DFT (LDA) gives S at infinite dilution in rock-salt titanium(IV) carbide [No. 225] a C-site substitutional solution enthalpy of S of -1.55 eV, a solution energy of S on the C site at saturation of 1.38 eV and a volume change per S atom substituting for C of 8.8 Å3.

DFT-r2SCAN predicts that S at infinite dilution in ZrTiC2 [No. 166] has a C-site substitutional solution enthalpy of S of -2.21 eV, a solution energy of S on the C site at saturation of 0.96 eV and a volume change per S atom substituting for C of 9.6 Å3.

DFT-r2SCAN predicts that S at infinite dilution in HfTa2C2 [No. 71] has a C-site substitutional solution enthalpy of S of -0.27 eV, a solution energy of S on the C site at saturation of 2.98 eV and a volume change per S atom substituting for C of 8.2 Å3.

DFT-PBEsol predicts that S at infinite dilution in Ti2V2C3 [No. 12] has a C-site substitutional solution enthalpy of S of -0.97 eV, a solution energy of S on the C site at saturation of 2.09 eV and a volume change per S atom substituting for C of 8.8 Å3.

DFT-r2SCAN predicts that a dilute S solute in Ti3MoC3 [Cmcm] has a C-site substitutional solution enthalpy of S of -0.79 eV, a solution energy of S on the C site at saturation of 1.93 eV and a volume change per S atom substituting for C of 10.3 Å3.

DFT-r2SCAN gives S at infinite dilution in TaV2C [No. 63] a C-site substitutional solution enthalpy of S of -2.21 eV, a solution energy of S on the C site at saturation of 0.35 eV and a volume change per S atom substituting for C of 7.2 Å3.

DFT-r2SCAN predicts that a dilute S solute in HfNb3C4 [Pm-3m] has a C-site substitutional solution enthalpy of S of -0.02 eV, a solution energy of S on the C site at saturation of 1.57 eV and a volume change per S atom substituting for C of 11.6 Å3.

DFT-r2SCAN gives a dilute S solute in Zr4GaC2 [Cmcm] a C-site substitutional solution enthalpy of S of -3.51 eV, a solution energy of S on the C site at saturation of 0.31 eV and a volume change per S atom substituting for C of 9.9 Å3.

DFT-r2SCAN predicts that S at infinite dilution in Hf4NbC5 [No. 166] has a C-site substitutional solution enthalpy of S of -0.85 eV, a solution energy of S on the C site at saturation of 0.96 eV and a volume change per S atom substituting for C of 9.1 Å3.

DFT-r2SCAN gives a dilute S solute in HfNb5C6 [C2/m] a C-site substitutional solution enthalpy of S of 0.41 eV, a solution energy of S on the C site at saturation of 2.00 eV and a volume change per S atom substituting for C of 10.9 Å3.

DFT-r2SCAN predicts that S at infinite dilution in vanadium aluminium carbide MAX phase [No. 194] has a C-site substitutional solution enthalpy of S of 0.02 eV, a solution energy of S on the C site at saturation of 2.41 eV and a volume change per S atom substituting for C of 9.0 Å3.

DFT-r2SCAN predicts that S at infinite dilution in V3SiC2 [No. 194] has a C-site substitutional solution enthalpy of S of 0.80 eV, a solution energy of S on the C site at saturation of 2.49 eV and a volume change per S atom substituting for C of 13.2 Å3.

DFT-r2SCAN gives a dilute S solute in TiV2C2 [Immm] a C-site substitutional solution enthalpy of S of -0.23 eV, a solution energy of S on the C site at saturation of 2.66 eV and a volume change per S atom substituting for C of 9.2 Å3.